| crystal | space group | functional | result |
|---|---|---|---|
| F2O3S2Si | P3121 | DFT (LDA) | calculated band gap 2.2 eV |
| GaInLi2Se2Te2 | C2 | DFT-PBEsol | volume 27 Å³/atom |